First-principles data

| Formula | Space group | Functional | Remark | Total magnetic moment per atom [Bohr magnetons per atom] |
|---|---|---|---|---|
| Ti3Ru4As | P4/mmm | r2SCAN | - | 0.00 |
| orthorhombic La₃Ru | Pnma, orthorhombic | r2SCAN | - | 0.00 |
| tetragonal Ba₁₁VO₁₃ | P4/mmm, tetragonal | r2SCAN+U | - | 0.00 |
| monoclinic RbTaO₃ | C2/m, monoclinic | r2SCAN | - | 0.00 |
| tetragonal PrIrAl₄Si₂ | P4/mmm, tetragonal | PBE | 4f moments left out | 0.00 |
| TlLuF6 | P-6m2 | r2SCAN+rVV10 | - | 0.00 |
| orthorhombic KLaSn | Pnma, orthorhombic | r2SCAN | - | 0.00 |
| rhombohedral K₂AgInF₆ | R3̄, rhombohedral | r2SCAN | - | 0.00 |
| SiC | Pbam | PBE | - | 0.00 |
| tetragonal V(OH)Br | I4₁md, tetragonal | r2SCAN+U | - | 0.00 |
| rhombohedral FeI₃ | R3̄c, rhombohedral | r2SCAN+U | - | 0.00 |
| LiMo3Se3 | Pcca | r2SCAN | - | 0.00 |
| Ni6SbN2 | P-31m | r2SCAN+rVV10 | - | 0.00 |
| monoclinic Ag₅Pb₂O₆ | C2/m, monoclinic | r2SCAN | - | 0.00 |
| orthorhombic BaHgZnSb₂ | Pnma, orthorhombic | r2SCAN | - | 0.00 |
| rhombohedral K₂RuNbO₆ | R3̄, rhombohedral | r2SCAN | - | 0.00 |
| hexagonal TbPtSn | P6̄2m, hexagonal | PBE | 4f moments left out | 0.00 |
| tetragonal RbSrRuO₄ | P4/nmm, tetragonal | r2SCAN | - | 0.00 |
| monoclinic Sr₂Mg(BO₃)₂ | C2/m, monoclinic | r2SCAN+rVV10 | - | 0.00 |
| orthorhombic GdScTa₂B₆ | Amm2, orthorhombic | r2SCAN | - | 0.00 |
| Sb2(NH3)NH2Cl11 | P1 | r2SCAN+D3 | - | 0.00 |
| rhombohedral SbI₃ | R3̄, rhombohedral | r2SCAN+D4 | - | 0.00 |
| tetragonal YPdSi | P4/nmm, tetragonal | r2SCAN | - | 0.00 |
| hexagonal RbBaGdH₆ | P6̄2c, hexagonal | r2SCAN | - | 0.00 |